Calculated properties

Crystal; Space group; Case; Functional; Remark; Result
Ag₅LiF₆; P3̄m1, No. 164; -1% biaxial strain in the (0001) plane; PET-MAD-S 1.6 (machine-learned potential); -; "energy relative to the unstrained cell 0.504 meV/atom; mean in-plane stress, positive in tension -0.622 GPa"
BaCaZr2O6; Fm-3m; -; vdW-DF-cx; -; calculated smallest direct gap 3.148 eV
MgZnSe2; P3m1; P3m1 order with 38% unlike pairs; LDA; -; formation energy -0.93 eV per atom
Ge₃SiO₈; Cmmm, No. 65; -; PBEsol; -; calculated smallest direct gap 2.227 eV
Rb2BiPb3; R-3m; -; PBEsol; -; volume 35.5 Å³ per atom
NbCr₂C₃; P6̄2m, No. 189; at 10 GPa; PBEsol; -; density of states within about 0.2 eV of the Fermi level 0.545 states/eV per atom
ZrTiP2Cl2; -; sheet; HSE06; doubtful; ionization potential 6.99 eV
BaTiNi₂Sb₂; R3m, No. 160; -; PBE; -; density of states within about 0.2 eV of the Fermi level 0.426 states/eV per atom